Formula  Symmetry  Case  Method  Remark  Result
PtAl  Pmma, no. 51  on the lattice of CoPt  EAM (force field)  -  highest zone-centre vibration of the computed cell 380.9 cm⁻¹
TiGe  P2₁/m, no. 11  -  PET-MAD-S 1.6 (machine-learned potential)  -  highest zone-centre vibration of the computed cell 303.4 cm⁻¹
Rh₆W₂MoMg₃  Cmmm, no. 65  -  SevenNet-l3i5 (machine-learned potential)  doubtful: it relaxed to a cell whose proportions differ from the given one's by over 8%  highest zone-centre vibration of the computed cell 306.2 cm⁻¹; energy of mixing from MgWRh2 and MgMoRh2 in the P4/mmm structure -11.30 meV/atom
ZnMgCl₄  I4̄, no. 82  -  PBEsol  -  highest zone-centre vibration of the computed cell 371.9 cm⁻¹; energy of mixing from ZnCl2 and MgCl2 in the I-42d structure 0.651 meV/atom
K₂RbF₃  Immm, no. 71  -  r2SCAN  -  highest zone-centre vibration of the computed cell 315.7 cm⁻¹
Zr3TiS8  R-3m  -  r2SCAN  -  highest zone-centre vibration of the computed cell 342.0 cm⁻¹
LaKS₂  R3̄m, no. 166  -  PBEsol  -  highest zone-centre vibration of the computed cell 246.1 cm⁻¹
RbCsGeF₄Br₂  I4̄m2, no. 119  -  HSE06  -  highest zone-centre vibration of the computed cell 582.6 cm⁻¹; energy of mixing from Rb2GeF4Br2 and Cs2GeF4Br2 in the I4/mmm structure 4.519 meV/atom